NiCoIrSi₆ (Imm2, no. 44), (100)-oriented surface, 3.8 Å film / DFT-PBE / computed band gap E_g: 0.00 eV
ZrHfCN (P3m1, no. 156) / PET-MAD-S 1.6 (machine-learned potential) / lowest ω_opt(Γ) (< 0 if imaginary): 151.5 1/cm
NiPtSi₂ (Pm, no. 6) / RPBE / volume per atom: 14.1 A^3/atom
C1b AuMnSb, Co_Mn, 25% Co / revPBE (remark: not the ground state) / density of states N(E) averaged over approximately E_F ± 0.4 eV: 0.653 states/eV per atom / spin polarization near the Fermi level: -53.26 % / total magnetic moment per cell: 15.96 μ_B / largest local spin magnetic moment μ_spin: 4.084 μ_B
ScAl3N4 (Cm), Hf substituting for Sc (site 2 of 2), 1 in 4 / DFT-HSE06 / computed widest gap in the density of states around E_F: 3.558 eV / computed energy of the lowest unoccupied state relative to the highest occupied state: 0.697 eV / total magnetic moment per cell: 0.999 μ_B / largest local spin magnetic moment μ_spin: 0.203 μ_B
AlIn₅P₆ (Pm, no. 6) / DFT-PBE / lattice parameter along the a axis: 7.209 Å / b lattice parameter: 4.160 Å / c lattice constant: 10.19 Å
AlSc₂YN₄ (C2/m, no. 12) / PET-OMAD-S (machine-learned potential) / shear modulus (VRH average): 127.7 GPa / aggregate Young's modulus Y (VRH): 312.9 GPa / ν_VRH: 0.225 / polycrystalline longitudinal elastic wave velocity v_l: 8.661 km/s / aggregate shear-wave velocity V_S: 5.162 km/s / Debye temperature from elastic wave velocities: 757.3 K
rhombohedral molybdenum disulphide, isolated sheet, 3 layers / optB86b-vdW / computed smallest direct gap: 1.622 eV